r2SCAN run on CeNBr3 [No. 22] finished: formation energy per atom = -1.73 eV atom⁻¹